Calculated properties

Within r2SCAN meta-GGA, a C–C defect pair ($\mathrm{C_{O}}$–$\mathrm{C_{O}}$) in monoclinic HfO$_2$ (charge +1, at a 3-fold site of O, C1 symmetry, atom: one of the defect's two C, with 1 C and 3 Hf as neighbours) is found to have an on-site force constant along the stiffest axis (all other atoms fixed) of 60.8 eV/Å², an intermediate principal value of the onsite force-constant tensor Φ$_{ii}$ (all other atoms clamped) of 14.2 eV/Å² and an on-site force constant along the softest direction (all other atoms fixed) of 6.65 eV/Å². Within r2SCAN meta-GGA, Si on the N site in β-Si$_3$N$_4$ (P6$_3$/m) (charge +1, C3 symmetry, atom: the defect's Si, with 1 N and 3 Si as neighbours) is found to have an on-site force constant along the stiffest axis (all other atoms fixed) of 31.7 eV/Å², an intermediate principal value of the onsite force-constant tensor Φ$_{ii}$ (all other atoms clamped) of 31.7 eV/Å² and an on-site force constant along the softest direction (all other atoms fixed) of 13.7 eV/Å². P on Si's site next to interstitial C in 4H-SiC (P63mc) (4H polytype, charge +1, Cs symmetry, atom: the defect's C, with 1 C and 2 Si as neighbours) was studied in r2SCAN meta-GGA (remark: the ground state's spin is unsure), where its on-site force constant along the stiffest axis (all other atoms fixed) equals 52.3 eV/Å², its intermediate principal value of the onsite force-constant tensor Φ$_{ii}$ (all other atoms clamped) equals 36.0 eV/Å² and its on-site force constant along the softest direction (all other atoms fixed) equals 5.38 eV/Å². Within r2SCAN meta-GGA, a N–N defect pair ($\mathrm{N_{O}}$–$\mathrm{N_{O}}$) in sapphire (Al$_2$O$_3$) (charge 0, C1 symmetry, atom: the other of the defect's two N, with 1 N and 3 Al as neighbours) is found to have an on-site force constant along the stiffest axis (all other atoms fixed) of 31.6 eV/Å², an intermediate principal value of the onsite force-constant tensor Φ$_{ii}$ (all other atoms clamped) of 23.2 eV/Å² and an on-site force constant along the softest direction (all other atoms fixed) of 10.7 eV/Å². Within r2SCAN meta-GGA, interstitial O in α-quartz SiO2 (P3221) (charge +1, C1 symmetry, atom: the defect's O, with 1 O and 1 Si as neighbours) is found to have an on-site force constant along the stiffest axis (all other atoms fixed) of 46.0 eV/Å², an intermediate principal value of the onsite force-constant tensor Φ$_{ii}$ (all other atoms clamped) of 17.0 eV/Å² and an on-site force constant along the softest direction (all other atoms fixed) of 2.64 eV/Å². Within r2SCAN meta-GGA, a Cl–S defect pair ($\mathrm{Cl_{i}}$–$\mathrm{S_{Si}}$) in diamond cubic Si (charge +1, Cs symmetry, atom: the defect's S, with 3 Si and 1 Cl as neighbours) is found to have an on-site force constant along the stiffest axis (all other atoms fixed) of 11.1 eV/Å², an intermediate principal value of the onsite force-constant tensor Φ$_{ii}$ (all other atoms clamped) of 7.93 eV/Å² and an on-site force constant along the softest direction (all other atoms fixed) of 7.65 eV/Å². B on Mg's site next to interstitial H in MgO (Fm-3m) (charge 0, C3v symmetry, atom: the defect's H, with 1 B as neighbours) was studied in r2SCAN meta-GGA, where its on-site force constant along the stiffest axis (all other atoms fixed) equals 32.1 eV/Å², its intermediate principal value of the onsite force-constant tensor Φ$_{ii}$ (all other atoms clamped) equals 5.16 eV/Å², its on-site force constant along the softest direction (all other atoms fixed) equals 5.15 eV/Å² and its E$_{ZP}$(H) − E$_{ZP}$(D) in the harmonic approximation equals 94 meV. Within r2SCAN meta-GGA, a H–B defect pair ($\mathrm{H_{i}}$–$\mathrm{B_{Si}}$) in hafnon (HfSiO$_4$) (charge 0, C1 symmetry, atom: the defect's B, with 3 O as neighbours) is found to have an on-site force constant along the stiffest axis (all other atoms fixed) of 46.6 eV/Å², an intermediate principal value of the onsite force-constant tensor Φ$_{ii}$ (all other atoms clamped) of 36.4 eV/Å² and an on-site force constant along the softest direction (all other atoms fixed) of 13.4 eV/Å². Within r2SCAN meta-GGA, Ca on Ga's site next to interstitial H in wurtzite GaN (P63mc) (charge 0, Cs symmetry, atom: the defect's H, with 1 N as neighbours) is found to have an on-site force constant along the stiffest axis (all other atoms fixed) of 40.6 eV/Å², an intermediate principal value of the onsite force-constant tensor Φ$_{ii}$ (all other atoms clamped) of 4.20 eV/Å², an on-site force constant along the softest direction (all other atoms fixed) of 3.84 eV/Å² and an E$_{ZP}$(H) − E$_{ZP}$(D) in the harmonic approximation of 96 meV.